TiAu$_{4}$(101) (I4/m, tetragonal), 6.7 Å slab by PBEsol => work function Φ 5.1 eV
Ru$_{2}$CoNi$_{3}$(11-20) (P3m1, trigonal), 6.5 Å slab by PBEsol => work function Φ 4.6 eV
CoVO$_{4}$(100) (C2/m, monoclinic), 11.0 Å slab by BEEF-vdW => ionization energy 8.0 eV
Mg$_{4}$Hf$_{4}$SbAs$_{3}$ (Amm2, orthorhombic) by PBEsol => volume per atom 20 Å³ per atom
RuSbAs(110) (P2$_{1}$/c, monoclinic), 12.4 Å slab by PBEsol => surface energy 1.7 J/m^2
Ba$_{2}$Mn$_{2}$CoNiP$_{4}$ (C222, orthorhombic) by HSE06 => volume per atom 18 Å³ per atom
rhombohedral Bi2Se3 (R-3m), Al substituting for Bi, 1 in 14 by LDA (remark: doubtful: it includes the strain energy of another functional's geometry) => ΔE$_{sub}$ -1.0 eV
Ru$_{2}$IrSi$_{3}$(110) (P4/mmm, tetragonal), 4.2 Å slab by HSE06 => work function Φ 5.0 eV
Fr$_{2}$CrSe$_{2}$ (Ibam, orthorhombic), Fe$_\text{Cr}$ center, 1 in every 6 substituted by r²SCAN => density of electronic states g(E) within roughly 0.4 eV on either side of the Fermi level 0.356 states/eV per atom, spin polarisation of the electronic states near the Fermi level 82.34 %, total spin magnetic moment of the cell 24 Bohr magnetons, max. atomic spin moment m$_{s}$ 3.669 Bohr magnetons
CaPtIn$_{6}$ (P4/mmm, tetragonal) by PET-OMat-S (machine-learned potential) => volume per atom 26 Å³ per atom
FeCr$_{2}$S$_{4}$(001) (C2/m, monoclinic), 10.2 Å slab by HSE06 => theoretical E$_{gap}$ 0.0 eV
La$_{2}$W$_{2}$O$_{9}$ (P-1, triclinic), Sn$_\text{W}$ center (6-fold site), 1 in every 4 substituted by HISS => theoretical largest eigenvalue gap in the neighborhood of the Fermi level 3.408 eV, theoretical occupied-unoccupied gap 3.408 eV, total spin magnetic moment of the cell 2 Bohr magnetons, max. atomic spin moment m$_{s}$ 0.843 Bohr magnetons